Calculations on GaIn2B2As5 in Cm with AM05 (remark: doubtful: it includes the strain energy of another functional's geometry) yield a mixing energy relative to GaB4As5 and GaIn4As5 in the Cm structure of 169.7 meV atom⁻¹. Calculations on GaInB3As5 in #8 with AM05 (remark: doubtful: it includes the strain energy of another functional's geometry) yield a mixing energy relative to GaB4As5 and GaIn4As5 in the Cm structure of 114.0 meV atom⁻¹.